DFT results

DFT-PBEsol run on Hf3Mn2Pd in #123 (remark: doubtful: the average over energy may be far from the value at the Fermi level itself, and can even change the other way) finished: D(E) averaged from about 0.2 eV below to about 0.2 eV above EF = 0.537 states/eV per atom
DFT (r2SCAN) run on LaP in Pm-3m finished: D(E) averaged from about 0.2 eV below to about 0.2 eV above EF = 0.255 states/eV per atom, ⟨vF⟩ = 3.940 10⁵ m/s
hybrid DFT (HSE06) run on Fe3Co2PtNi2 in Fmmm (remark: doubtful: the cell isn't fully relaxed) finished: D(E) averaged from about 0.2 eV below to about 0.2 eV above EF = 0.261 states/eV per atom, spin polarisation near the Fermi level = -30.30 %, maximum site-projected spin moment = 3.459 μB
DFT-PBEsol run on Co4RhRu in #12 finished: D(E) averaged from about 0.2 eV below to about 0.2 eV above EF = 1.480 states/eV per atom, spin polarisation near the Fermi level = -42.31 %, maximum site-projected spin moment = 1.909 μB
DFT (r2SCAN) run on Cu3Sb in Pm-3m finished: D(E) averaged from about 0.2 eV below to about 0.2 eV above EF = 0.265 states/eV per atom, ⟨vF⟩ = 10.41 10⁵ m/s
hybrid DFT (HSE06) run on PdNi2Cu2In in P3m1 finished: D(E) averaged from about 0.2 eV below to about 0.2 eV above EF = 0.343 states/eV per atom
r2SCAN+SOC run on CN4Ta3V2 in #156 finished: D(E) averaged from about 0.2 eV below to about 0.2 eV above EF = 0.338 states/eV per atom
DFT-PBEsol run on Pd2Pt6Si in #71 finished: D(E) averaged from about 0.2 eV below to about 0.2 eV above EF = 1.020 states/eV per atom